DFT results

We ran r2SCAN+rVV10 on a supported Bi_4 cluster on a single layer of WS2 (lowest-energy non-flat-lying structure) and found that its shortest Bi-Bi distance within the cluster is 2.98 Å, its shortest distance to a surface S atom is 3.80 Å, its net Bader charge on the cluster is 0.17 e, its net Hirshfeld spin moment on the cluster is 0.0 μB and its adhesion energy against the free cluster frozen in this shape (positive if bound) is 0.68 eV.

We ran r2SCAN+rVV10 on Bi_2/ZrN(100) (clean surface) (lowest-energy flat-lying configuration) and found that its shortest Bi-Bi distance within the cluster is 2.99 Å, its shortest distance to a surface Zr atom is 3.08 Å, its net Bader charge on the cluster is -1.30 e, its net Hirshfeld spin moment on the cluster is 0.0 μB and its adhesion energy against the free cluster frozen in this shape (positive if bound) is 3.77 eV.